Computed values

gas-phase reaction BH2OC(CF3)(CHC(CF3)(O)) → BHOC(CF3)(CHC(CF3)(O)) + H; a collision-limit estimate on CCSD(T)//PBE0-D3(BJ) with Lindemann falloff (remark: not checked against measurements); common logarithm of an upper bound to k in s⁻¹ at 300 °C, N2 bath gas at 100 Pa -0.7
bare (0001) surface of α-Al2O3, surface O atom (bonded to 3 Al, and to O of the adsorbate; 0.2 Å below the adsorbate-free surface's top heavy atom) beside adsorbed atomic O, adsorbed at an areal density of 0.73/nm²; r2SCAN on r2SCAN+rVV10 geometries; Bader charge on O in the ground state -1.03 e
surface reaction CH2CHC_ads → CHCHC_ads + H_ads on single-crystal Ir(111); RPBE//rev-vdW-DF2 (remark: not checked against measurements); reaction energy for separately adsorbed reactants and products 0.20 eV
SiO2 on Si3N4, N atom (bonded to 1 H at 1.01 Å and 2 Si at 1.71 to 1.74 Å; 2.9 Å into the amorphous Si3N4 from the interface) in a stack; HSE06 (remark: one small model of the interface); N IAO charge (ground state) -1.03 e
Mo (110), bare, reaction ZnEt2 → C4H9Zn* + H* (by C-H scission; ZnEt2 = diethylzinc), surface cell area 1.12 nm²; r2SCAN+rVV10; dTS(C–H) of the bond cleaved in the reaction 1.66 Å; lower limit of the transition-state imaginary frequency 782 cm⁻¹; zero-point energy of the transition state less that of the separated reactants -0.19 eV
Si(NH2)(OSiH3)2(NHSiH3) + H2O reaction yielding SiH3(NH2) + Si(OH)(NH2)(OSiH3)2 in water, pure water as a continuum only, non-dissociated solutes at 1 mol/L; LC-ωPBE-D3(BJ)/SMD//B3LYP-D4 (remark: checked against only a few measurements); ΔG at 25 °C -27.2 kJ mol⁻¹
a-In–Ga–Zn–O with cation ratio In:Ga:Zn = 5:1:6, Zn atom (bonded to 4 O and 1 H; to 5 O without the defect; 1.77 Å from the defect) at interstitial H (charge -1; as H on metal; nearest metals Zn at 1.7 Å, Zn at 1.8 Å, In at 2.6 Å, In at 2.9 Å and Ga at 3.0 Å); r2SCAN (remark: not checked against measurements; a learned potential made the glass; usually not the lowest form at this charge; without the cell's charged background, about 0.2 eV higher per unit of positive charge; with the core hole its sign may differ); Zn 1s binding energy shift without final-state effects, relative to the Zn average in the defect-free film 0.29 eV; ΔEB(Zn 1s, initial state) with respect to the same site in the defect-free cell 0.24 eV
RuSi (Pm-3m), H trapped at a vacancy of Si, H next to 2 Ru and 2 Si; r2SCAN (remark: rough, from a coarse k-mesh); V_rel -2.8 Å^3
one Kr atom on free-standing monolayer h-BN with a six-atom hole (one ring) whose 6 rim atoms each carry one H, at the transition state for permeation; r2SCAN+rVV10; distance to the membrane center plane 0.18 Å; off-center distance from the middle of the defect, parallel to the surface 0.04 Å; partial charge on Kr (Bader) 0.02 e; distance from the guest Kr to the nearest H atom in the sheet 2.24 Å; distance from the guest Kr to the nearest B atom in the sheet 3.12 Å; hole enlargement (displacement away from the guest in the sheet plane, averaged over the nearest atoms) 0.20 Å
a-InGaZnO4 at a low density of 4.75 g/cm³, O atom (bonded to 2 Ga and 1 Zn at 1.80 to 2.01 Å), pristine, quenched model 4; r2SCAN with semicore states (remark: such values missed their lab check; a learned potential made the glass); oxygen-17 quadrupolar coupling C_Q 3.91 MHz
gas-phase reaction Sb(OMe)3 + NH3 → Sb(NH2)(OMe)2 + MeOH; ωB97M-V//PBE0-D3(BJ) (remark: not checked against measurements); enthalpy of reaction at 298 K 31.2 kJ mol⁻¹; ΔG (298 K, 1 bar) 26 kJ mol⁻¹; ΔG (500 K, 1 bar) 21 kJ mol⁻¹; ΔG (700 K, 1 bar) 16 kJ mol⁻¹
SiFCH3 adsorbed on Si-terminated tetragonal MoSi2(112); RPBE//rev-vdW-DF2 (remark: the same calculation in rev-vdW-DF2 missed its lab check); E_form using CH4, SiH4, HF and H2 gases as references -0.82 eV
supported Ir2 cluster on CH3-modified SiO2(101) (α-cristobalite phase, Si-CH3 density 4.9 nm⁻²), most stable structure located, not reacted with the substrate; r2SCAN+rVV10 (remark: this method missed its lab check; rests on an intact structure that is metastable against reacting with the surface); per-atom dissociation energy of the supported cluster into isolated adatoms 2.00 eV; energy to remove one atom from the cluster as an isolated adatom 3.99 eV; excess energy per atom relative to the bulk metal 4.95 eV; binding energy per atom relative to free atoms (positive = bound) 2.63 eV
ZnO:Sr (33.3 cat%), layered hexagonal structure with the layers fixed flat, fully relaxed Zn32Sr16O48 supercell, one special quasi-random structure; LDA (remark: not checked against measurements); a-axis lattice constant 3.587 Å; lattice constant c 4.795 Å
W(110) (bare) against a-Si3N4 terminated by NH2 at 4.3 per nm² and NH at 4.3 per nm², initial uptake of MoCl5 after the inhibitor acetylacetone (enol) (100 Pa; a layer with a one-molecule gap in each cell wherever it stays), at 10 Pa precursor; transition-state theory on optB88-vdW//r2SCAN+rVV10 (no better than guessing on published processes) (remark: r2SCAN+rVV10 missed its lab check on sticking probabilities; first steps on ideal surfaces, not a film's selectivity; one patch of a glass that a learned potential made; the limits are for a further step that takes 1 s or no time; the slab has a lower form; this approach missed its lab check on selectivity; uptake on Si3N4 may be too high; uptake on W(110) may be too high); lower bound on log10 of the ratio of uptake rates, W(110) to Si3N4, at 250 °C 0.0; upper limit of log10(R_W(110)/R_Si3N4) for uptake at 250 °C 7.7
bare (110)-oriented tungsten surface, ordered monolayer of the thiol C4H10S (R-SH → RS* + ½ H2, R = butyl); r2SCAN+rVV10 on rev-vdW-DF2 geometries (remark: this kind of calculation missed its lab check); molecular areal density of lowest energy per molecule (candidates 3.54, 4.04 and 4.72) 3.54 molecules/nm²
Ru(CH3)Cp adsorbed on Ru(0001); rev-vdW-DF2; shortest Ru-Ru bond length at the adsorbate/surface interface 2.35 Å; nearest-neighbour C_ads–Ru_surf distance 2.14 Å; longest Ru–C bond in the adsorbed species 2.14 Å; longest C-C bond length in the adsorbate 1.50 Å; length of the Ru–H bond in the adsorbed state 2.00 Å; length of the C–H bond in the adsorbed state 1.15 Å
NbN (P-6m2), Si migration by the interstitial mechanism; r2SCAN; net atomic charge of Si from Bader analysis, lowest-energy state 1.49 e; local magnetic moment on Si in the most stable configuration 0.0 Bohr magnetons; ground-state relaxation volume 14.9 Å^3; shortest Si–N interatomic distance in the most stable configuration 1.77 Å
a-In–Ga–Zn–O with cation ratio In:Ga:Zn = 3:2:1, Ga atom (bonded to 4 O; 3.25 Å from the defect) at an O vacancy holding one H (charge -1; as H on metal; the missing O was bonded to 2 In and 1 Zn; nearest metals In at 2.0 Å, Zn at 2.3 Å, In at 2.5 Å, Ga at 2.8 Å and Ga at 3.4 Å); HSE06 on r2SCAN geometries (remark: such values missed their lab check; a learned potential made the glass; it may ionize in a larger cell; metals trap two of the electrons, and in HSE06 such forms are almost never as stable as charge +1); C_Q(⁷¹Ga) -11.4 MHz
gas-phase dissociative electron attachment e⁻ + MoMeCl3 → MoCl3⁻ + CH3; r2SCAN-D4//ωB97X-D3(BJ) (remark: not checked against measurements); 0 K thermochemical limit for the reaction -0.01 eV
reaction Rh(Me-amd)(CO)2(g) + [Al(CH3)2Cl]2(g) + 2 H2(g) → RhAl(s) + Al(Me-amd)Cl2(g) + 2 CO(g) + 4 CH4(g), Me-amd: N,N'-dimethylacetamidinate; CCSD(T) with measured sublimation enthalpies and rev-vdW-DF2's formation energy of the solid; change in enthalpy on reaction, ΔH, at 298 K -4.35 eV
non-crystalline Ga-Zn oxide of metal composition Ga:Zn = 1:5, Zn atom (bonded to 4 O; 3.57 Å from the defect) at an O vacancy (charge +2; the missing O was bonded to 4 Zn; nearest metals Zn at 1.9 Å, Zn at 2.4 Å, Zn at 2.7 Å, Zn at 2.8 Å and Ga at 3.1 Å); r2SCAN (remark: not checked against measurements; a learned potential made the glass; includes a lasting rearrangement of the glass; without the cell's charged background, about 0.2 eV higher per unit of positive charge; with the core hole its sign may differ); Zn 1s binding energy shift without final-state effects, relative to the Zn average in the defect-free film 0.31 eV; ΔEB(Zn 1s, initial state) with respect to the same site in the defect-free cell 0.13 eV
the gas-phase reaction GaMe2Cl → GaMeCl + Me; a collision-limit estimate on ωB97M-V//PBE0-D3(BJ) (remark: not checked against measurements); upper-bound log10 k(p→∞) at 200 °C, with k in s⁻¹ -16.3; upper-bound log10 k(p→∞) at 300 °C, with k in s⁻¹ -10.2; upper-bound log10 k(p→∞) at 400 °C, with k in s⁻¹ -6.0
F_O in amorphous In-Ga-Zn-O (In:Ga:Zn = 2:3:1), avg. over sites; DD-PBE0 (remark: a learned potential made the glass; not checked against measurements); energy of reaction of ½F2 with the oxygen vacancy of charge 0 to give a filled site of charge +1 (Fermi level at the bottom of the conduction band, negative if energetically favourable) -3.79 eV; energy of reaction of ½F2 with the oxygen vacancy of charge +2 to give a filled site of charge +1 (Fermi level at the bottom of the conduction band, negative if energetically favourable) -4.99 eV